Simulation summary

an index that was given by hand gives InGaO3 II (gap: HSE06, wavelength: 1550, height: 310) (remark: with an index that was given by hand) a minimum pitch between two waveguides at 1550 nm of 2864 nm and a n_max at 1550 nm of 1.90.
MPB, on r2SCAN with the gap of HSE06 predicts that Au8GeS6 (Pna21) has a minimum pitch between two waveguides at 1550 nm of 1181 nm.
MPB, on r2SCAN with the gap of HSE06 predicts that Ag2ZnSiS4 (Pc) has a minimum pitch between two waveguides at 1550 nm of 1756 nm.
MPB, on r2SCAN with the gap of HSE06 gives CuGaSiSe4 (I-4) a minimum pitch between two waveguides at 1550 nm of 1439 nm.
MPB, on r2SCAN with the gap of HSE06 gives ordered Hg0.5Zn0.5S (R3m) a minimum pitch between two waveguides at 1550 nm of 1503 nm.
MPB, on r2SCAN with the gap of HSE06 gives HgAuSeF (P21/m) a minimum pitch between two waveguides at 1550 nm of 1385 nm.
MPB, on r2SCAN with the gap of HSE06 predicts that AlSb (F-43m) has a minimum pitch between two waveguides at 1550 nm of 1107 nm.
MPB, on r2SCAN with the gap of HSE06 gives Au8SnS6 (Pna21) a minimum pitch between two waveguides at 1550 nm of 1369 nm.